Task: estimate the r2SCAN result for VMo4Cr (space group P4/mmm).
Answer: R at λ = 450 nm 58 %, R at λ = 550 nm 63 %, R at λ = 633 nm 62 % and R at λ = 650 nm 62 %

Q: What does r2SCAN give for orthorhombic LaPtCuGa$_{5}$ (space group Imm2, No. 44)?
A: The R at λ = 450 nm is 61 %, the R at λ = 550 nm is 61 %, the R at λ = 633 nm is 61 % and the R at λ = 650 nm is 61 %.

Task: estimate the r2SCAN+rVV10 result for orthorhombic Sr$_{2}$BiSb$_{2}$ (space group Immm, No. 71).
Answer: R at λ = 450 nm 50 %, R at λ = 550 nm 49 %, R at λ = 633 nm 48 % and R at λ = 650 nm 47 %

Q: What does r2SCAN give for HfPd2Bi (space group P4/mmm)?
A: The R at λ = 450 nm is 48 %, the R at λ = 550 nm is 50 %, the R at λ = 633 nm is 57 % and the R at λ = 650 nm is 57 %.